Simulation summary

## Bi3O4Br (space group P4/mmm)
M06 results
strong-absorption onset (α = 10 μm⁻¹): 4.567 eV
reflectivity at 589 nm: 16.26 %
optical constant n at 589 nm: 2.351
extinction coefficient at 589 nm: 0.000
optical constant n at 193 nm: 2.867
extinction coefficient at 193 nm: 1.396

## monoclinic Sn<sub>4</sub>AsI<sub>3</sub>Br<sub>2</sub> (space group #12)
HSE06 hybrid DFT results
volumetric mass density: 4.865 g/cm3
average nearest-neighbour interatomic distance: 3.020 angstrom
unit-cell edge length a: 19.33 angstrom
cell length b: 4.421 angstrom
lattice parameter c: 8.972 angstrom
β (conventional cell): 103.9 °

## trigonal LiTlS (space group #156)
HSEsol results
theoretical lowest direct bandgap: 2.478 eV

## tetragonal TaPd<sub>2</sub>Cu (space group #139)
r2SCAN meta-GGA results
V/N: 14.5 A^3/atom

## monoclinic HfZrS<sub>3</sub>Te (space group #8), (100) biaxial strain, ε = +0.75%
HSE06+D3(BJ) results
V/N: 23.8 A^3/atom

## tetragonal Al<sub>2</sub>B<sub>3</sub>N<sub>5</sub> (space group #119), under an applied pressure of 4 GPa
r²SCAN+D4 results
low-frequency dielectric constant: 9.0

## monoclinic Ni<sub>8</sub>SnGe (space group #12), using the Pd<sub>8</sub>SnGe cell parameters
BEEF-vdW results
magnetic moment per atom: 0.21 Bohr magnetons per atom

## tetragonal MoIrZn (space group #99)
PET-OMAD-S (machine-learned potential) results
elastic stiffness coefficient c<sub>44</sub>: 127.3 GPa
ν<sub>H</sub>: 0.284
isotropic aggregate V<sub>P</sub>: 4.946 km/s
transverse sound velocity v<sub>t</sub> of the polycrystalline aggregate: 2.717 km/s
Debye temperature from elastic wave velocities: 372.3 K

## monoclinic Th<sub>4</sub>N<sub>4</sub>Cl<sub>3</sub>F (space group #8)
DFT (PBEsol) results
transverse sound velocity v<sub>t</sub> of the polycrystalline aggregate: 1.444 km/s
Debye temperature from elastic wave velocities: 170.4 K

## Na2LiAg3C6 (space group R32), +2.25% uniaxial strain along [11-20]
PET-MAD-S 1.6 (machine-learned potential) results
E<sub>strained</sub> − E<sub>unstrained</sub>: 0.301 meV atom⁻¹
uniaxial normal stress (compression negative): 0.290 GPa

## tetragonal Cu<sub>2</sub>CaGeTe<sub>4</sub> (space group #121)
PET-OMAD-S (machine-learned potential) results
V/N: 29.5 A^3/atom

## trigonal LiRhS<sub>2</sub> (space group #164), under +3% shear between [0001] and [1-100]
r2SCAN meta-GGA results
frequency of the lowest Γ-point optical mode (negative values denote imaginary frequencies): 152.9 cm⁻¹
ε<sub>∞</sub> (isotropic average): 11.66
n<sub>avg</sub> (long-wavelength limit, mean over directions): 3.415